* InGaZnO4 (amorphous, quench rate = 3 K/ps), Ga atom (bonded to 4 O at 1.82 to 1.90 Å), defect-free, quenched sample 3: HSE06 on r2SCAN geometries (remark: such values missed their lab check; a learned potential made the glass) quadrupole coupling C_Q of ⁷¹Ga 19.7 MHz